Computed values

Compound  Space group  Method  V/N [Å³ per atom]
TiIrSn$_4$  P4/nbm  PBEsol  20.4
TlAsTe2  R-3m  r2SCAN  31.0